First-principles data

Compound  System  Functional  Remark  Result
otherwise H-covered Si(110)  band of the Si-H stretch of SiH bonded to three Si (4 modes per cell) at the reacting site after the step BCl3(g) → BCl2* + Cl* (at two bonded surface atoms (bare Si and bare Si)), 1.3 nm² cell  r²SCAN+rVV10  the product may have lower forms  lowest harmonic normal-mode frequency within the band 2175 cm^-1; harmonic wavenumber of the highest mode in the band 2196 cm^-1; harmonic frequency (E ⊥ surface) 2182 cm^-1; harmonic wavenumber for an electric field parallel to the surface 2177 cm^-1
otherwise hydrogen-terminated Ge(110) surface  band of the bend of GeH bonded to three Ge (2 modes per cell) beside the reacting site before the step SiH3CH3(g) → SiH2CH3* + H* (at two bonded surface atoms (bare Ge and bare Ge)), 1.4 nm² cell  r²SCAN+rVV10  -  lowest harmonic normal-mode frequency within the band 566 cm^-1; harmonic wavenumber of the highest mode in the band 580 cm^-1
α-cristobalite SiO2(101) surface with 4.9 single silanol groups per nm²  band of the Si-O stretch of OH bonded to Si (3 modes per cell) at the reacting site after the step O-HfCl3* + N2H4 → O-HfCl2(NHNH2)* + HCl (earlier: HfCl4 binds at O-H and loses Cl as HCl), 1.6 nm² cell  r²SCAN+rVV10  such values missed their lab check in r2SCAN+rVV10; the product may have lower forms  lowest harmonic normal-mode frequency within the band 940 cm^-1; harmonic wavenumber of the highest mode in the band 980 cm^-1
bare (0001)-oriented Ru  band of the rock of CH3 bonded to three Ru (2 modes per cell) at the reacting site before the step Me* → CH2* + H* (earlier: Me is adsorbed alone), 1.0 nm² cell  r²SCAN+rVV10  such values missed their lab check in r2SCAN+rVV10  lowest harmonic normal-mode frequency within the band 452 cm^-1; harmonic wavenumber of the highest mode in the band 458 cm^-1
Si0.5Ge0.5(100)-(2×1) with the single dangling bond of every dimer atom passivated by H  band of the bend of GeH bonded to Ge and two Si (2 modes per cell) at the reacting site before the step Si-H* + Hf(NEtMe)4 → Si-Hf(NEtMe)3* + HNEtMe, 1.2 nm² cell  r²SCAN+rVV10  one random arrangement of the alloy  lowest harmonic normal-mode frequency within the band 555 cm^-1; harmonic wavenumber of the highest mode in the band 564 cm^-1
β-Si3N4(0001) with 6.0 NH2/nm² and 6.0 NH/nm²  band of the symmetric C-H stretch of CH3 bonded to C (2 modes per cell) at the reacting site before the step N-Hf(NH2)(NEtMe)2* + NH3 → N-Hf(NH2)2(NEtMe)* + HNEtMe (earlier: Hf(NEtMe)4 binds at N-H and loses NEtMe as HNEtMe, then NH3 replaces the grafted group's NEtMe with NH2, releasing HNEtMe), 1.5 nm² cell  r²SCAN+rVV10  such values missed their lab check in r2SCAN+rVV10  lowest harmonic normal-mode frequency within the band 2999 cm^-1; harmonic wavenumber of the highest mode in the band 3006 cm^-1
bare (110)-oriented W  band of the antisymmetric C-H stretch of CH2 bonded to C and Ru (2 modes per cell) at the reacting site after the step Ru(dmbd)(CO)3 → Ru(dmbd)(CO)2* + CO* (dmbd = 2,3-dimethylbutadiene), 1.1 nm² cell  r²SCAN+rVV10  such values missed their lab check in r2SCAN+rVV10; the product may have lower forms  lowest harmonic normal-mode frequency within the band 3201 cm^-1; harmonic wavenumber of the highest mode in the band 3205 cm^-1
bare (111)-oriented Cu  band of the umbrella of CH3 bonded to Si (3 modes per cell) at the reacting site after the step SiMe3(NMe2) → SiMe3* + NMe2*, 0.9 nm² cell  r²SCAN+rVV10  such values missed their lab check in r2SCAN+rVV10; the product may have lower forms  lowest harmonic normal-mode frequency within the band 1236 cm^-1; harmonic wavenumber of the highest mode in the band 1251 cm^-1
bare Mo(110)  band of the bend of CH bonded to two C and three Mo (mixed with the bend of CH bonded to two C, Mo and Pt; the 3rd highest in wavenumber of 4 such; 2 modes per cell) at the reacting site after the step Pt(MeCp)Me3 → Pt(MeCp)Me2* + Me*, 1.1 nm² cell  r²SCAN+rVV10  such values missed their lab check in r2SCAN+rVV10; other bonds also changed, which the equation doesn't show; the product may have lower forms  lowest harmonic normal-mode frequency within the band 971 cm^-1; harmonic wavenumber of the highest mode in the band 997 cm^-1
bare β-Ga2O3(010)  band of the umbrella of CH3 bonded to Si (3 modes per cell) at the reacting site after the step SiMe3(NMe2) → SiMe3* + NMe2*, 1.4 nm² cell  r²SCAN+rVV10  such values missed their lab check in r2SCAN+rVV10; the product may have lower forms  lowest harmonic normal-mode frequency within the band 1257 cm^-1; harmonic wavenumber of the highest mode in the band 1276 cm^-1; harmonic frequency (E ⊥ surface) 1270 cm^-1; harmonic wavenumber for an electric field parallel to the surface 1263 cm^-1
bare hexagonal La2O3(0001)  band of the antisymmetric deformation of CH3 bonded to N (mixed with the umbrella of CH3 bonded to N; 4 modes per cell) at the reacting site after the step SiMe3(NMe2) → SiMe3* + NMe2*, 1.2 nm² cell  r²SCAN+rVV10  such values missed their lab check in r2SCAN+rVV10; the product may have lower forms  lowest harmonic normal-mode frequency within the band 1455 cm^-1; harmonic wavenumber of the highest mode in the band 1501 cm^-1
NH2/H-terminated AlN(10-10) (one NH2 on each surface Al, one H on each surface N)  band of the N-C stretch of CH3 bonded to N (mixed with the C-C stretch of CH3 bonded to C; the 3rd highest in wavenumber of 3 such; 2 modes per cell) at the reacting site after the step N-H* + Hf(NEtMe)4 → N-Hf(NEtMe)3* + HNEtMe, 0.9 nm² cell  r²SCAN+rVV10  noisy force constants; the product may have lower forms  lowest harmonic normal-mode frequency within the band 986 cm^-1; harmonic wavenumber of the highest mode in the band 1002 cm^-1